DFT results

| crystal | space group | case | theory | result |
|---|---|---|---|---|
| RePd | P4/mmm | - | r2SCAN meta-GGA | modulus of rigidity 129 GPa; Young's modulus E 339 GPa |
| NaCuSn2 | Cmcm | - | r2SCAN meta-GGA | ρ 5.65 g/cm3; E_hull (compound itself excluded from the hull) 90 meV/atom; cohesive energy per atom 2.93 eV atom⁻¹; N(E_F) 0.36 per eV per atom |
| 2H-MoTe2 | P63/mmc | - | r2SCAN meta-GGA | theoretical Kane energy parameter of the lowest vertical band-to-band transition 1.40 eV |
| Al4GeSb2Te | I-42m | - | perturbation theory (r²SCAN) | electronic contribution to the dielectric constant as entered in AMSET 10.1 |
| La2Te | Pnma | wavelength: 633, thickness: 10 | DFT (PBEsol) | b* color value (+ yellow, − blue) 21.8; chroma 24; solar absorptance of a flat surface 43 %; visible light transmission (VLT) at 10 nm film thickness 52 %; photon-energy span of the hyperbolic band 0.00 eV; variation of reflectance R with polarisation at 633 nm 4 points |
| Sc6Fe2Al | Immm | (100) surface | r2SCAN meta-GGA | E_vac − E_F 2.91 eV |
| Y2Co17 | R-3m | - | r2SCAN meta-GGA | mean atomic volume 12.6 A^3/atom |
| PtTe | R-3m | - | vdW-DF-cx | E_form -0.31 eV atom⁻¹ |
| Fe2VAl | Fm-3m | - | HSE06 hybrid DFT | theoretical direct gap E_g^dir 1.37 eV |
| Al5C3N | P63/mmc | (21-30) surface | r2SCAN meta-GGA | surface energy per unit area 1.94 J/m² |
| AgSn2Te3 | Immm | - | r2SCAN meta-GGA | E_form -0.20 eV atom⁻¹ |
| ScZrRhSi2 | C2/m | - | r2SCAN meta-GGA | ρ 5.84 g/cm3; E_hull (compound itself excluded from the hull) 20 meV/atom; cohesive energy per atom 5.98 eV atom⁻¹; N(E_F) 0.41 per eV per atom |